Calculated properties

CsCoInF₆ (space group Imma)
functional: r2SCAN+U shifted to the HSE06 gap
E_onset (direct absorption, α = 1/μm): 4.81 eV
calculated absorption onset energy minus bandgap: 1.09 eV
E_onset (direct absorption, α = 10/μm): 6.97 eV
direct absorption coefficient at 589 nm: 0.00 per μm
ideal solar cell efficiency for a 0.5 μm thick absorber with direct absorption only: 0.0 %

RbCu₂SbBr₆ (space group R3̄)
functional: r2SCAN+rVV10 shifted to the HSE06 gap
E_onset (direct absorption, α = 1/μm): 3.19 eV
calculated absorption onset energy minus bandgap: 0.19 eV
E_onset (direct absorption, α = 10/μm): 3.37 eV
direct absorption coefficient at 589 nm: 0.00 per μm
ideal solar cell efficiency for a 0.5 μm thick absorber with direct absorption only: 2.6 %

Sr₂CuCrO₃S (space group P4/nmm)
functional: r2SCAN shifted to the HSE06 gap
E_onset (direct absorption, α = 1/μm): 2.99 eV
calculated absorption onset energy minus bandgap: 0.08 eV
E_onset (direct absorption, α = 10/μm): 3.86 eV
direct absorption coefficient at 589 nm: 0.00 per μm
ideal solar cell efficiency for a 0.5 μm thick absorber with direct absorption only: 4.4 %

Ag₂NiInF₇ (space group Imma)
functional: r2SCAN+U shifted to the HSE06 gap
E_onset (direct absorption, α = 1/μm): 4.25 eV
calculated absorption onset energy minus bandgap: 0.96 eV
E_onset (direct absorption, α = 10/μm): 6.68 eV
direct absorption coefficient at 589 nm: 0.00 per μm
ideal solar cell efficiency for a 0.5 μm thick absorber with direct absorption only: 0.3 %

RbK₂InI₄ (space group P2/m)
functional: r2SCAN+rVV10 shifted to the HSE06 gap
E_onset (direct absorption, α = 1/μm): 3.70 eV
calculated absorption onset energy minus bandgap: 0.06 eV
E_onset (direct absorption, α = 10/μm): 4.09 eV
direct absorption coefficient at 589 nm: 0.00 per μm
ideal solar cell efficiency for a 0.5 μm thick absorber with direct absorption only: 0.5 %

Rb₂PuAs₂O₆ (space group C2/m)
functional: r2SCAN shifted to the HSE06 gap
E_onset (direct absorption, α = 1/μm): 2.99 eV
calculated absorption onset energy minus bandgap: 0.27 eV
E_onset (direct absorption, α = 10/μm): 3.91 eV
direct absorption coefficient at 589 nm: 0.00 per μm
ideal solar cell efficiency for a 0.5 μm thick absorber with direct absorption only: 4.3 %

CsPbTbCl₆ (space group P312)
functional: r2SCAN+rVV10 shifted to the HSE06 gap
remark: 4f levels left out
E_onset (direct absorption, α = 1/μm): 5.63 eV
calculated absorption onset energy minus bandgap: 0.04 eV
E_onset (direct absorption, α = 10/μm): 5.69 eV
direct absorption coefficient at 589 nm: 0.00 per μm
ideal solar cell efficiency for a 0.5 μm thick absorber with direct absorption only: 0.0 %

Nd₃FeO₆ (space group Cmc2₁)
functional: r2SCAN+U shifted to the HSE06 gap
remark: 4f levels left out
E_onset (direct absorption, α = 1/μm): 4.80 eV
calculated absorption onset energy minus bandgap: 0.53 eV
E_onset (direct absorption, α = 10/μm): 4.96 eV
direct absorption coefficient at 589 nm: 0.00 per μm
ideal solar cell efficiency for a 0.5 μm thick absorber with direct absorption only: 0.0 %

NpHAt₂ (space group R3m)
functional: r2SCAN+rVV10 shifted to the HSE06 gap
E_onset (direct absorption, α = 1/μm): 2.89 eV
calculated absorption onset energy minus bandgap: 0.07 eV
E_onset (direct absorption, α = 10/μm): 2.99 eV
direct absorption coefficient at 589 nm: 0.00 per μm
ideal solar cell efficiency for a 0.5 μm thick absorber with direct absorption only: 5.7 %

C13H10N2O6S (space group P-1)
functional: r2SCAN+rVV10 shifted to the HSE06 gap
E_onset (direct absorption, α = 1/μm): 2.85 eV
calculated absorption onset energy minus bandgap: 0.02 eV
E_onset (direct absorption, α = 10/μm): 4.02 eV
direct absorption coefficient at 589 nm: 0.00 per μm
ideal solar cell efficiency for a 0.5 μm thick absorber with direct absorption only: 5.1 %

lithium disilicate (space group Ccc2)
functional: r2SCAN shifted to the HSE06 gap
E_onset (direct absorption, α = 1/μm): 7.49 eV
calculated absorption onset energy minus bandgap: 0.36 eV
E_onset (direct absorption, α = 10/μm): 8.98 eV
direct absorption coefficient at 589 nm: 0.00 per μm
ideal solar cell efficiency for a 0.5 μm thick absorber with direct absorption only: 0.0 %

C₁₂H₉N₂O₅PV (space group P2₁/m)
functional: r2SCAN+rVV10 shifted to the HSE06 gap
E_onset (direct absorption, α = 1/μm): 3.01 eV
calculated absorption onset energy minus bandgap: 0.06 eV
E_onset (direct absorption, α = 10/μm): 4.52 eV
direct absorption coefficient at 589 nm: 0.00 per μm
ideal solar cell efficiency for a 0.5 μm thick absorber with direct absorption only: 4.2 %

Na₄Fe₂O₅ (space group P2₁/c)
functional: r2SCAN+U shifted to the HSE06 gap
E_onset (direct absorption, α = 1/μm): 4.11 eV
calculated absorption onset energy minus bandgap: 0.40 eV
E_onset (direct absorption, α = 10/μm): 4.41 eV
direct absorption coefficient at 589 nm: 0.00 per μm
ideal solar cell efficiency for a 0.5 μm thick absorber with direct absorption only: 0.0 %

Rb₃HoEr₂O₆ (space group C2/m)
functional: r2SCAN shifted to the HSE06 gap
remark: 4f levels left out
E_onset (direct absorption, α = 1/μm): 5.32 eV
calculated absorption onset energy minus bandgap: 0.20 eV
E_onset (direct absorption, α = 10/μm): 5.61 eV
direct absorption coefficient at 589 nm: 0.00 per μm
ideal solar cell efficiency for a 0.5 μm thick absorber with direct absorption only: 0.0 %

CsMgAlF₆ (space group Imma)
functional: r2SCAN shifted to the HSE06 gap
E_onset (direct absorption, α = 1/μm): 9.59 eV
calculated absorption onset energy minus bandgap: 0.25 eV
E_onset (direct absorption, α = 10/μm): 10.59 eV
direct absorption coefficient at 589 nm: 0.00 per μm
ideal solar cell efficiency for a 0.5 μm thick absorber with direct absorption only: 0.0 %

KNa2IrBr6 (space group R3)
functional: r2SCAN+rVV10 shifted to the HSE06 gap
E_onset (direct absorption, α = 1/μm): 3.40 eV
calculated absorption onset energy minus bandgap: 0.04 eV
E_onset (direct absorption, α = 10/μm): 3.57 eV
direct absorption coefficient at 589 nm: 0.00 per μm
ideal solar cell efficiency for a 0.5 μm thick absorber with direct absorption only: 1.7 %

Cu3Ti2Ta2O12 (space group C2/m)
functional: r2SCAN shifted to the HSE06 gap
E_onset (direct absorption, α = 1/μm): 3.63 eV
calculated absorption onset energy minus bandgap: 0.37 eV
E_onset (direct absorption, α = 10/μm): 3.68 eV
direct absorption coefficient at 589 nm: 0.00 per μm
ideal solar cell efficiency for a 0.5 μm thick absorber with direct absorption only: 1.0 %

NaLiTe (space group Pnma)
functional: r2SCAN+rVV10 shifted to the HSE06 gap
E_onset (direct absorption, α = 1/μm): 3.34 eV
calculated absorption onset energy minus bandgap: 0.11 eV
E_onset (direct absorption, α = 10/μm): 4.09 eV
direct absorption coefficient at 589 nm: 0.00 per μm
ideal solar cell efficiency for a 0.5 μm thick absorber with direct absorption only: 2.1 %

Li₂UCl₆ (space group P3̄1c)
functional: r2SCAN+rVV10 shifted to the HSE06 gap
E_onset (direct absorption, α = 1/μm): 3.78 eV
calculated absorption onset energy minus bandgap: 0.58 eV
E_onset (direct absorption, α = 10/μm): 5.56 eV
direct absorption coefficient at 589 nm: 0.00 per μm
ideal solar cell efficiency for a 0.5 μm thick absorber with direct absorption only: 0.6 %

Ba₂MgS₃ (space group Pnma)
functional: r2SCAN+rVV10 shifted to the HSE06 gap
E_onset (direct absorption, α = 1/μm): 3.56 eV
calculated absorption onset energy minus bandgap: 0.38 eV
E_onset (direct absorption, α = 10/μm): 4.22 eV
direct absorption coefficient at 589 nm: 0.00 per μm
ideal solar cell efficiency for a 0.5 μm thick absorber with direct absorption only: 1.0 %

Rb2SnO2S (space group Cmcm)
functional: r2SCAN shifted to the HSE06 gap
E_onset (direct absorption, α = 1/μm): 3.73 eV
calculated absorption onset energy minus bandgap: 0.29 eV
E_onset (direct absorption, α = 10/μm): 4.67 eV
direct absorption coefficient at 589 nm: 0.00 per μm
ideal solar cell efficiency for a 0.5 μm thick absorber with direct absorption only: 0.8 %

iron tetrapolyvanadate (space group P2₁/c)
functional: r2SCAN+U shifted to the HSE06 gap
E_onset (direct absorption, α = 1/μm): 3.70 eV
calculated absorption onset energy minus bandgap: 0.11 eV
E_onset (direct absorption, α = 10/μm): 3.99 eV
direct absorption coefficient at 589 nm: 0.00 per μm
ideal solar cell efficiency for a 0.5 μm thick absorber with direct absorption only: 0.6 %

(NH₄)₃Fe(PO₃F)₂F₂ (space group P2₁/m)
functional: r2SCAN+U+rVV10 shifted to the HSE06 gap
E_onset (direct absorption, α = 1/μm): 4.24 eV
calculated absorption onset energy minus bandgap: 0.00 eV
E_onset (direct absorption, α = 10/μm): 4.39 eV
direct absorption coefficient at 589 nm: 0.00 per μm
ideal solar cell efficiency for a 0.5 μm thick absorber with direct absorption only: 0.0 %

RbGaHfBr₆ (space group P3̄1c)
functional: r2SCAN+rVV10 shifted to the HSE06 gap
E_onset (direct absorption, α = 1/μm): 3.56 eV
calculated absorption onset energy minus bandgap: 0.01 eV
E_onset (direct absorption, α = 10/μm): 3.56 eV
direct absorption coefficient at 589 nm: 0.00 per μm
ideal solar cell efficiency for a 0.5 μm thick absorber with direct absorption only: 1.0 %

beta-sodium ferrite
functional: r2SCAN+U shifted to the HSE06 gap
E_onset (direct absorption, α = 1/μm): 4.69 eV
calculated absorption onset energy minus bandgap: 0.03 eV
E_onset (direct absorption, α = 10/μm): 4.79 eV
direct absorption coefficient at 589 nm: 0.00 per μm
ideal solar cell efficiency for a 0.5 μm thick absorber with direct absorption only: 0.0 %

CoSiF6 (space group R-3)
functional: r2SCAN+U shifted to the HSE06 gap
E_onset (direct absorption, α = 1/μm): 6.46 eV
calculated absorption onset energy minus bandgap: 1.15 eV
E_onset (direct absorption, α = 10/μm): 7.65 eV
direct absorption coefficient at 589 nm: 0.00 per μm
ideal solar cell efficiency for a 0.5 μm thick absorber with direct absorption only: 0.0 %

BaSr₂PbBr₈ (space group Pmmm)
functional: r2SCAN shifted to the HSE06 gap + SOC
E_onset (direct absorption, α = 1/μm): 3.79 eV
calculated absorption onset energy minus bandgap: 0.06 eV
E_onset (direct absorption, α = 10/μm): 3.93 eV
direct absorption coefficient at 589 nm: 0.00 per μm
ideal solar cell efficiency for a 0.5 μm thick absorber with direct absorption only: 0.3 %

nickel phosphate (space group P1̄)
functional: r2SCAN+U shifted to the HSE06 gap
E_onset (direct absorption, α = 1/μm): 4.15 eV
calculated absorption onset energy minus bandgap: 0.07 eV
E_onset (direct absorption, α = 10/μm): 5.25 eV
direct absorption coefficient at 589 nm: 0.00 per μm
ideal solar cell efficiency for a 0.5 μm thick absorber with direct absorption only: 0.0 %

C₃₀H₂₄CoN₄O₈ (space group P1̄)
functional: r2SCAN+rVV10 shifted to the HSE06 gap
E_onset (direct absorption, α = 1/μm): 3.31 eV
calculated absorption onset energy minus bandgap: 0.02 eV
E_onset (direct absorption, α = 10/μm): 3.33 eV
direct absorption coefficient at 589 nm: 0.00 per μm
ideal solar cell efficiency for a 0.5 μm thick absorber with direct absorption only: 1.6 %

DyFe3(BO3)4 (space group P3121)
functional: r2SCAN+U shifted to the HSE06 gap
remark: 4f levels left out
E_onset (direct absorption, α = 1/μm): 3.85 eV
calculated absorption onset energy minus bandgap: 0.08 eV
E_onset (direct absorption, α = 10/μm): 4.13 eV
direct absorption coefficient at 589 nm: 0.00 per μm
ideal solar cell efficiency for a 0.5 μm thick absorber with direct absorption only: 0.2 %

FrBiCdCl₆ (space group P312)
functional: r2SCAN shifted to the HSE06 gap + SOC
E_onset (direct absorption, α = 1/μm): 3.90 eV
calculated absorption onset energy minus bandgap: 0.05 eV
E_onset (direct absorption, α = 10/μm): 3.90 eV
direct absorption coefficient at 589 nm: 0.00 per μm
ideal solar cell efficiency for a 0.5 μm thick absorber with direct absorption only: 0.1 %

K₂Ge(OH)₆ (space group R3̄)
functional: r2SCAN shifted to the HSE06 gap
E_onset (direct absorption, α = 1/μm): 6.40 eV
calculated absorption onset energy minus bandgap: 0.14 eV
E_onset (direct absorption, α = 10/μm): 7.52 eV
direct absorption coefficient at 589 nm: 0.00 per μm
ideal solar cell efficiency for a 0.5 μm thick absorber with direct absorption only: 0.0 %